crystal; symmetry; system; theory; remark; result
wurtzite BeO; P63mc; vacancy of Be, in its lowest form at each charge; HSE; not checked against measurements; "(−1/0) defect level above the top of the valence band 1.80 eV; pressure coefficient of the (0/-1) transition level relative to the valence band maximum 5 meV/GPa; pressure dependence of the (0/-1) level depth below E_C, d(E_C − E_T)/dP 45 meV/GPa"
diamond cubic Si; Fd-3m; Sb on Si's site next to a vacancy of Si, net spin 0 μB at charge +1 and 1 μB at charge 0; HISS; "the spin is unsure; this method missed its lab check"; "(0/+1) defect level above the top of the valence band 0.31 eV; (0/+1) defect level below the bottom of the conduction band 1.11 eV"
alpha-Al₂O₃; -; W at an interstitial site, most favourable atomic arrangement for each defect charge; HSE; "the same atoms are lower as another defect; a doubtful state; not checked against measurements"; "(+2/+4) defect level above the top of the valence band 3.27 eV; pressure coefficient of the (+4/+2) transition level relative to the valence band maximum -13 meV/GPa; pressure dependence of the (+4/+2) level depth below E_C, d(E_C − E_T)/dP 64 meV/GPa"
Ge; -; K on a lattice site; DD-RSH-CAM + a hydrogenic model with r2SCAN's band mass; "an unsure finite-size correction; not converged with the cell's size; spin-orbit coupling matters here, and is left out; this method missed its lab check"; "(−1/0) defect level above the top of the valence band 0.01 eV; (−1/0) defect level below the bottom of the conduction band 0.70 eV"
ZnO; -; Cl at an interstitial site; r2SCAN with HSE06 band edges; "a lower state may be missing; a charge may not be stable; the host's gap may be too narrow"; "(0/+1) defect level above the top of the valence band 1.83 eV; (0/+1) defect level below the bottom of the conduction band 0.72 eV; (−1/0) defect level above the top of the valence band 1.99 eV; (−1/0) defect level below the bottom of the conduction band 0.55 eV"
hexagonal CdS; -; Cd-site Y; r2SCAN+rVV10 with HSE06 band edges + a hydrogenic model with r2SCAN's band mass; this method missed its lab check; "(0/+1) defect level above the top of the valence band 2.20 eV; (0/+1) defect level below the bottom of the conduction band 0.03 eV"
Sn_S in free-standing monolayer 2H-WS₂; -; -; dielectric-dependent range-separated hybrid r2SCAN; such values missed their lab check; "(−2/−1) defect level above the top of the valence band 2.93 eV; (−2/−1) defect level below the bottom of the conduction band -0.01 eV; absolute (-1/-2) transition level (vacuum level = 0) -3.50 eV"
β-SiC; -; H at an interstitial site; r2SCAN with HSE06 band edges; -; "(−1/+1) defect level above the top of the valence band 1.80 eV; (−1/+1) defect level below the bottom of the conduction band 0.43 eV"
zinc-blende AlAs; F-43m; interstitial Na; HSE06 + a hydrogenic model with r2SCAN's band mass; "a lower state may be missing; this method missed its lab check"; "(0/+1) defect level above the top of the valence band 2.05 eV; (0/+1) defect level below the bottom of the conduction band 0.04 eV"
2H-MoS₂; P6₃/mmc; S-site C; DD-RSH-CAM; -; "(−1/0) defect level above the top of the valence band 0.71 eV; (−1/0) defect level below the bottom of the conduction band 0.76 eV"
tetragonal HfO₂; -; Ti at an interstitial site; G₀W₀@r2SCAN + r2SCAN relaxation energies; "a lower state may be missing; less sure for a partly filled d or f shell; the host's gap may be too narrow; not converged with the cell's size; not checked against measurements"; (0/+1) defect level above the top of the valence band 4.80 eV
YAl3N4; Cm; C on N's site, an ordered alloy, on the 2a site with 2 Al + 2 Y neighbours at a mean 1.99 Å; r2SCAN with HSE06 band edges; "the host's gap may be too narrow; this method missed its lab check"; "(−1/0) defect level above the top of the valence band 2.25 eV; (−1/0) defect level below the bottom of the conduction band 1.46 eV"
GaN; -; N on the Ga site, overall spin moment 0 μB when the defect charge is 0, 1 μB when it is -1, metastable arrangement when it is 0; HSE; -; "(−1/0) defect level above the top of the valence band 2.15 eV; (−1/0) defect level below the bottom of the conduction band 1.06 eV"
monoclinic ZrO2; P21/c; Cl on O's site, in its lowest form at each charge; r²SCAN; not checked against measurements; "(0/+1) defect level above the top of the valence band 4.04 eV; pressure coefficient of the (+1/0) transition level relative to the valence band maximum 17 meV/GPa; pressure dependence of the (+1/0) level depth below E_C, d(E_C − E_T)/dP -16 meV/GPa"
interstitial O in amorphous InGaZnO4 of low density (5.24 g/cm³); -; at a site where it rests at charge 0 as a peroxide ion, with O bonded to In at 2.15 Å, In at 2.43 Å, and O bonded to In at 2.15 Å, In at 2.23 Å; HSE; "a learned potential made the glass; not checked against measurements, and a related check on crystals missed; one site in one model; includes a lasting rearrangement of the glass"; (−2/0) defect level above the top of the valence band 1.48 eV
orthorhombic HfZrO₄; Cmmm; Zr-site Pb; DD-RSH-CAM; spin-orbit coupling matters here, and is left out; "(−2/0) defect level above the top of the valence band 3.77 eV; (−2/0) defect level below the bottom of the conduction band 2.68 eV"